r2SCAN gives the Re_Hf defect in monoclinic hafnia (P2₁/c) (overall spin moment 1 μB when the defect charge is -4, 0 μB when it is -5) (remark: an unsure charge correction; the host also self-traps holes; such values missed their lab check) a photoluminescence linewidth at 0 K for recombination of a valence-band hole with the defect in charge state -5 of 0.45 eV.
r2SCAN+rVV10 predicts that the reaction O-H* + Hf(NEtMe)4 → O-Hf(NEtMe)3* + HNEtMe (Hf(NEtMe)4 = tetrakis(ethylmethylamido)hafnium) on OH-terminated wz-CoO(0001), 5.7 bridge-bonded OH per nm², a model for cobalt's native oxide (surface cell area 1.40 nm²) (remark: not checked against measurements) has a ΔE_rxn (separated reactants → adsorbed products) of -3.25 eV, a ΔE_rxn (separated reactants → separated products) of -2.50 eV and an energy cost of desorbing the volatile by-product of 0.75 eV.
r2SCAN gives the B_As defect in zinc-blende gallium(III) arsenide (F4̄3m) (q = 0) (remark: such values missed their lab check, which had only other elements; one k-point can split like atoms by about 0.3 eV) an initial-state Ga 2p core-level binding-energy shift relative to the perfect crystal, averaged over 3 atoms 2.1 Å from the defect center of -0.53 eV, a Ga 2p initial-state CLS (binding-energy scale, perfect-crystal reference) of one atom at a distance of 3.3 Å from the defect centre of 0.74 eV and an initial-state Ga 2p core-level binding-energy shift relative to the perfect crystal, averaged over 2 atoms 4.3 Å from the defect center of -0.11 eV.
harmonic transition-state theory on rev-vdW-DF2 gives bond scission in PF₃* yielding PF₂* + F* on hexagonal MoSi₂(101̄1) terminated by Si atoms (remark: this method missed its lab check on barriers; the surface itself rearranges) a log10 of the reverse reaction rate per site in s⁻¹ at unit coverages and 300 °C of 1.9.